Computed values

AsPTa₂ (space group Imm2) / RPBE / electronic DOS in a window of about ±0.2 eV centered on the Fermi energy 0.138 states/eV per atom
TaNbNi2Al4 (space group Cm), +2.25% biaxial strain in the (001) plane / GGA-PBEsol / V/N 14.6 Å³ per atom
Fe2CoNi (space group P4/mmm) / EAM (force field) / V/N 11.4 Å³ per atom
GaTe, sheet, -0.5% biaxial strain in its plane / LDA / CBM depth below vacuum 3.55 eV
γ''-NbNi₃ (space group I4/mmm) / GGA-PBE / resistivity–mean free path product in the basal plane 11.81 10⁻¹⁶ Ω m²
AuAgSc2 (space group Fm-3m) / MACE-MPA-0 (machine-learned potential) / V/N 20.1 Å³ per atom
Nb₃P₅Ta₂ (space group Immm) / MACE-MPA-0 (machine-learned potential) (remark: without LO-TO splitting) / highest optical phonon frequency at Γ 406 cm^-1
AgAs₂LaZn (space group P3m1), +5.4% shear strain between [1-100] and [0001] / GGA-PBEsol / mean nearest-neighbour (NN) spacing 2.661 Å / shortest As–X distance (X in the first shell) 2.579 Å / maximum first-shell bond length around arsenic 2.679 Å
Al₂As₃Ga₂Sb (space group Cm), +2.25% biaxial strain in the (010) plane / GFN1-xTB (tight binding) / V/N 24.6 Å³ per atom
PW (space group P6₃mc) / RPBE (remark: doubtful: it includes the strain energy of another functional's geometry) / formation energy 0.17 eV per atom
InN₂Sc (space group P3m1) / GGA-PBEsol / electron band mass 0.54 m_0
GeSi₁₁ (space group P3m1) / LDA / electron band mass 0.27 m_0
LiPd₂Y₃Zn₂ (space group R3̄m), on the lattice of LiY3Pd2Cd2 / GGA-PBE / electronic DOS in a window of about ±0.2 eV centered on the Fermi energy 0.825 states/eV per atom
Br₆Cs₂InTl (space group Fm3̄m), at 1.5 GPa / GGA-PBE / V/N 37.8 Å³ per atom
AlZr (space group P4/mmm), +1.6% uniaxial strain along [001] / vdW-DF-C09 / calculated bandgap 0.00 eV; vs observed: unstrained AlZr (Cmcm): band gap 0 eV (metallic, no gap)
Al₂InN₄Sc (space group P3m1) / MACE-MPA-0+D3(BJ) (machine-learned potential) (remark: without LO-TO splitting) / highest optical phonon frequency at Γ 763 cm^-1
norsethite BaC₂MgO₆ (space group R3̄m), +2.25% biaxial strain in the (10-10) plane / PBE+D3 (remark: doubtful) / hole conductivity effective mass (directional harmonic mean) 1.948 m_0
Ni₄SeTe₃ (space group P4mm) / GGA-PBE (remark: doubtful: it includes the strain energy of another functional's geometry) / formation energy -0.18 eV per atom
HfO₈TiZr₂ (space group P4̄2m), -2% uniaxial strain along [001] / GGA-PBEsol / strain averaged over the two transverse directions 0.574 %
GeO₄Si (space group Cmmm) / GGA-PBEsol / minimum optical phonon frequency ω_min at the Γ point (imaginary modes negative) 181.5 cm^-1 / average ε∞ 3.886 / n∞ (orientational average) 1.971
Al₂C₃Zr₅ (space group R3̄m) / GGA-PBEsol / theoretical density 5.605 g/cm³ / mean nearest-neighbour (NN) spacing 2.424 Å / cell parameter a 3.301 Å / c-axis lattice parameter 51.44 Å / average distance from the Zr site to its first coordination shell 2.296 Å
GeS₂SiZr₂ (space group P4̄m2), +1.6% biaxial strain in the (001) plane / LAK / energy relative to the unstrained structure 7.214 meV per atom / average in-plane normal stress (+ tensile, − compressive) 4.020 GPa
BiSbSeTe₂, sheet, +3% biaxial strain in its plane / GGA-PBE (remark: doubtful) / CBM depth below vacuum 5.01 eV
AsB, sheet / GGA-PBEsol / mean 2D Young's modulus 118.2 N/m
HfZr2O6 (space group P-3m1), at 8 GPa / optB86b-vdW / hole conductivity effective mass (directional harmonic mean) 0.716 m_0
rock-salt AsIn (space group Fm3̄m), -1.6% uniaxial strain along [110] / GGA-PBEsol / electronic DOS in a window of about ±0.2 eV centered on the Fermi energy 0.551 states/eV per atom / avg. Fermi velocity vF 8.503 10⁵ m/s / energy relative to the unstrained structure 1.437 meV per atom / uniaxial stress (+ tensile, − compressive) -1.227 GPa
LaRu₃Si₂ (space group P6/mmm), -1.6% biaxial strain in the (0001) plane / GGA-PBE / electronic DOS in a window of about ±0.2 eV centered on the Fermi energy 1.036 states/eV per atom / energy relative to the unstrained structure 6.210 meV per atom / average in-plane normal stress (+ tensile, − compressive) -3.535 GPa
LaZn₂ (space group P6/mmm), at 3 GPa / PW91 / calculated bandgap 0.00 eV
BiLi₇O₆ (space group R3) / RPBE / calculated bandgap 1.88 eV
Hf₃N₈Si₃ (space group Imm2), at 4 GPa / r²SCAN / electron band mass 0.56 m_0
TaWC (space group P3m1) / PET-OMat-S (machine-learned potential) (remark: without LO-TO splitting) / highest optical phonon frequency at Γ 652 cm^-1
O₄SiTi (space group F4̄3m), +3.6% shear strain between [110] and [001] / GGA-PBE / mean nearest-neighbour (NN) spacing 1.659 Å / shortest Si–X distance (X in the first shell) 1.631 Å / maximum first-shell bond length around silicon 1.634 Å